First-principles data

[r²SCAN] WP (No. 187): density = 12.34 g/cc, E_compound − E_competing phases = -94 meV atom⁻¹, cohesive energy = 6.10 eV/atom, D(E_F) = 0.36 per eV per atom [experimental value: WP (Pnma): density 12.4 g/cm³]
[r²SCAN] Mn5Ca2Ba7O20 (No. 166): density = 5.42 g/cc, E_compound − E_competing phases = -11 meV atom⁻¹, cohesive energy = 5.39 eV/atom
[r²SCAN] PdCa2O4 (No. 55): density = 4.79 g/cc, E_compound − E_competing phases = -3 meV atom⁻¹, cohesive energy = 4.94 eV/atom
[r²SCAN+rVV10] wurtzite AlP: density = 2.35 g/cc, E_compound − E_competing phases = -556 meV atom⁻¹, cohesive energy = 4.37 eV/atom [experimental value: AlP (F-43m): density 2.42 g/cm³, cohesive energy 4.26 eV per atom]
[r²SCAN+rVV10] SnPbGe2Te4 (No. 8): density = 6.77 g/cc, E_compound − E_competing phases = 34 meV atom⁻¹, cohesive energy = 3.28 eV/atom
[r²SCAN+rVV10] In2TeO5 (P-1): density = 6.02 g/cc, cohesive energy = 4.30 eV/atom
[r²SCAN] ZnCdCaSb2 (No. 156): density = 5.61 g/cc, E_compound − E_competing phases = 27 meV atom⁻¹, cohesive energy = 2.49 eV/atom
[r²SCAN] ordered Hf0.5Ti0.5N (No. 194): density = 9.88 g/cc, E_compound − E_competing phases = 51 meV atom⁻¹, cohesive energy = 7.03 eV/atom, D(E_F) = 0.03 per eV per atom
[r²SCAN] Sc3ON2 (No. 71): density = 4.42 g/cc, E_compound − E_competing phases = -4 meV atom⁻¹, cohesive energy = 6.69 eV/atom, D(E_F) = 0.20 per eV per atom
[r²SCAN+rVV10] Re4Ta2B3 (No. 46): density = 17.42 g/cc, E_compound − E_competing phases = 137 meV atom⁻¹, cohesive energy = 7.91 eV/atom, D(E_F) = 0.47 per eV per atom
[r²SCAN+D4] rhombohedral GeTe: density = 5.94 g/cc [experimental value: density 6.2 g/cm³ (approximate)]
[r²SCAN+rVV10] Ba2SnBi2 (Immm): density = 7.16 g/cc, E_compound − E_competing phases = 42 meV atom⁻¹, cohesive energy = 3.48 eV/atom, D(E_F) = 0.45 per eV per atom